Calculated properties

| Crystal | System | Theory | Remark | Result |
|---|---|---|---|---|
| missing C atom near the Al₂O₃/4H-SiC(0001) interface | 1.4 Å into the 4H-SiC from interface 1, the Si face, (0001), of 4H-SiC against Al2O3, at a site bonded to 4 Si | HSE | one site in one model; a metastable level; this method missed its lab check | Franck–Condon level for -1 → 0 above the valence band top of 4H-SiC 1.90 eV; reorganization energy in the final charge state, q = -1 → 0 1.22 eV; ΔQ between the relaxed geometries of charge states 0 and -1 3.3 amu^½ Å |
| a Si vacancy near the interface of SiO2 on 4H-SiC(1-100) | 0.2 Å into the 4H-SiC from interface 2, at a site bonded to 3 C + 1 O | HSE | one site in one model; a metastable level; a broken-symmetry spin state; this method missed its lab check | Franck–Condon level for -1 → -2 above the valence band top of 4H-SiC 2.64 eV; reorganization energy in the final charge state, q = -1 → -2 0.44 eV; Franck–Condon level for -2 → -1 above the valence band top of 4H-SiC 1.75 eV; reorganization energy in the final charge state, q = -2 → -1 0.44 eV; ΔQ between the relaxed geometries of charge states -1 and -2 2.7 amu^½ Å |